Calculated properties

According to HSE06, VMoNi8 in P4/m (-1.6% uniaxial strain along [100]) has a calculated E_gap of 0.0 eV. According to TASK, CH2ClI in Pna21 has a calculated E_gap of 4.5 eV. At the HSE06 level, Ti3Ni3GeSi2 in Imm2 (on the lattice of Ti3Pt3GeSi2) shows a calculated E_gap of 0.7 eV. At the PBEsol+DMFT level, YCrFeCoC in Pmmm (-4.5% biaxial strain in the (001) plane) shows a calculated E_gap of 0.0 eV.